## cubic Cu [Fm-3m], pair of substitutional cobalt atoms on the Cu sublattice, 108-site supercell, 2.52 Å apart, on lattice sites 2.53 Å apart, sharing 4 host neighbours, parallel moments
RPBE on rescaled r2SCAN geometries results
remark: the same calculation in r2SCAN missed its lab check on indium's pairs in Cu and Ag
E<sub>b</sub> (positive if bound): 0.175 eV

## cubic Mo [Im-3m], B-N interstitial pair, 108-site supercell, 1.56 Å apart, sharing 3 host neighbours, B beside 6 Mo, N beside 4 Mo
r2SCAN results
remark: not checked against measurements; the interaction reaches far, so further shells and periodic images may matter
E<sub>b</sub> (positive if bound): -0.714 eV